Task: estimate the GGA-PBEsol result for TaNO (space group I41md) (-0.75% biaxial strain in the (001) plane) (remark: doubtful: two programs disagree under PBEsol).
Answer: linear birefringence (e-ray index minus o-ray index) -0.102

Task: estimate the r²SCAN result for HfSn2O6 (space group #162) (remark: doubtful: two programs disagree under PBEsol).
Answer: linear birefringence (e-ray index minus o-ray index) -0.069